Computed values

When a Zn atom (bonded to 4 O; 3.45 Å from the defect) at interstitial H (charge -1; as a hydroxyl; nearest metals Ga at 2.4 Å, In at 2.7 Å, In at 2.8 Å, Ga at 3.1 Å and Zn at 3.4 Å) in amorphous In-Ga-Zn oxide (In:Ga:Zn = 1:3:2) is calculated with HSE06 on r2SCAN geometries (remark: such values missed their lab check; a learned potential made the glass; metals trap two of the electrons, and in HSE06 such forms are almost never as stable as charge +1), the ⁶⁷Zn C_Q is 17.3 MHz. When the reaction Si2H6(g) + H* → SiH3* + SiH4(g) (exchange with a surface group; the molecule's Si atom gives one of its own H atoms to the leaving group, and takes the surface's) at a surface Ge atom on (111) face of germanium capped with hydrogen atoms (surface supercell of 1.25 nm²) is calculated with r2SCAN+rVV10 (remark: not checked against measurements; a higher saddle may lie on the way), the activation barrier relative to the adsorbed state is 1.73 eV, the ΔE‡ measured from the infinitely separated reactants is 1.54 eV, the energy barrier of the reverse surface reaction, from adsorbed products is 2.10 eV and the E$_a$,overall incl. desorption (largest energy increase from any state to a later one) is 1.73 eV. When the gas-phase dissociation In(dmp) → In + dmp (dmp: 3-dimethylaminopropyl) is calculated with r2SCAN-D4//ωB97X-D3(BJ) (remark: not checked against measurements), the D_0 is 2.31 eV. When TiN (space group Fm$\bar{3}$m) (fully relaxed (110)[001] shear deformation) is calculated with DFT (r2SCAN), the ε$_⊥$ (normal to the slip plane) at shear strain γ = 21% is -0.5 %, the ε$_⊥$ (normal to the slip plane) at shear strain γ = 24.5% is -0.6 % and the ε$_⊥$ (normal to the slip plane) at shear strain γ = 28% is -0.8 %. When the reaction 4 CoSi(s) + Co(CH2CHCH2)(CO)3(g) → 5/2 Co2Si(s) + 3/2 SiO2(s) + 19/4 C(s) + 5/4 CH4(g) is calculated with optB88-vdW//rev-vdW-DF2 (remark: this method missed its lab check, putting depositions too far uphill), the electronic reaction energy ΔE$_r$ is -9.29 eV, the reaction free energy at 200 °C with each gas at 1 bar is -8.63 eV, the reaction free energy at 300 °C with each gas at 1 bar is -8.49 eV and the reaction free energy at 400 °C with each gas at 1 bar is -8.35 eV. When SiF$_3$I adsorbed on δ-Ni$_2$Si(100) (b < a < c setting) with Ni termination is calculated with rev-vdW-DF2 (remark: this method missed its lab check), the adsorbate binding energy (negative = attractive) is -0.79 eV and the formation energy ΔE$_f$ with respect to gaseous HF, SiH$_4$, HI and H$_2$ is -5.22 eV. When HfO$_2$ (polar orthorhombic, No. 29) doped with La and Ta on 6.25% and 6.25% of the cation sites respectively ((001) film, -2% biaxial strain, one Hf$_{28}$La$_2$Ta$_2$O$_{64}$ SQS) is calculated with r2SCAN+rVV10, the effective CN of La is 6.8, the average bond length of La is 2.347 Å, the effective CN of Hf is 6.7, the average bond length of Hf is 2.118 Å, the effective CN of Ta is 6.6 and the average bond length of Ta is 2.036 Å. We ran harmonic transition-state theory on RPBE//rev-vdW-DF2 on the surface reaction Ta(CH$_3$)$_3$Cl$_2$* + Al* → Ta(CH$_3$)$_3$Cl* + AlCl* on the Al-terminated Al$_3$Ta(110) surface (remark: the path may rise further; only an estimate, as no saddle converged) and found that its log10 of the site-normalized backward rate constant in s⁻¹ at unit coverages, 300 °C is 3.1. We ran DD-r2SCAN on C on O's site next to N on O's site in monoclinic ZrO2 (space group P21/c) (in its lowest form at each charge) (remark: not checked against measurements) and found that its (2+/3+) thermodynamic transition level above the valence band edge is 3.29 eV, its rate of change with pressure of E$_T$ − E$_V$ for the (+3/+2) level is -9 meV/GPa and its ∂(E$_{CBM}$ − ε(+3/+2))/∂P is 11 meV/GPa. We ran a collision-limit estimate on PBE0-D3(BJ) on the gas-phase reaction Te(SH)2 → Te(SH) + SH (remark: not checked against measurements) and found that its common logarithm of an upper bound on the high-pressure-limit rate constant in s⁻¹ at 200 °C is -6.8, its common logarithm of an upper bound on the high-pressure-limit rate constant in s⁻¹ at 300 °C is -2.6 and its common logarithm of an upper bound on the high-pressure-limit rate constant in s⁻¹ at 400 °C is 0.3. When the dissociation of S(O)H⁻ into SO⁻ and H in the gas phase is calculated with ωB97M-V//ωB97X-D3(BJ) (remark: not checked against measurements), the E$_{diss}$ at 0 K is 2.59 eV. We ran transition-state theory on optB88-vdW//r2SCAN+rVV10 on the reaction HfCl4 → HfCl3* + Cl* at a full inhibitor layer of (dimethylamino)trimethylsilane (bound by SiMe3(NMe2) + H* → SiC3H9* + C2H7N; 3.4 per nm²), less one molecule per cell, on a-InGaZnO$_4$ slab with 6.9 surface OH per nm² (lateral cell area 1.16 nm², under 10 Pa of gas) (remark: not checked against measurements; from a constrained structure, not a true saddle; one patch of a glass that a learned potential made; the slab has a lower form; the top may be a constrained point on the way into the layer; with estimated vibrations) and found that its activation energy for reaction out of the adsorbed state from the Arrhenius equation at 250 °C is 0.23 eV, its log10(k/s⁻¹) from the adsorbed state at 250 °C is 9.9, its log10 k$_r$ (reverse reaction, k$_r$ in s⁻¹) at 250 °C is 0.0 and its base-10 logarithm of the per-site forward rate in s⁻¹ at 250 °C, assuming no reverse reaction is 2.7.